compound & functional & atoms embedded in the seed layer by exchange [%] \\
\hline
+2%-strained Al(100) surface at 146 K under an incident Al flux of 0.5 ML/s & PBE hop and exchange barriers with kinetic Monte Carlo & 0.0 \\